Q: What does HISS give for rock-salt YSe [Fm-3m]?
A: The density of states within about 0.4 eV of the Fermi level is 0.382 states/eV per atom.